Simulation summary

Ag$_2$CuGeS$_4$ (Pmn2$_1$)
functional: r2SCAN meta-GGA
occupation n_4p per Ge atom: 2.2
occupation n_3p per S atom: 4.7
band center ε_3p − E$_F$ of occupied S states: -3.33 eV

Y$_2$GeSe (I4$_1$/amd)
functional: r²SCAN+rVV10
occupation n_4d per Y atom: 2.0
occupation n_4s per Ge atom: 1.4
band center ε_4s − E$_F$ of occupied Ge states: -7.84 eV
occupation n_4p per Ge atom: 3.3
band center ε_4p − E$_F$ of occupied Ge states: -1.37 eV
occupation n_4p per Se atom: 4.6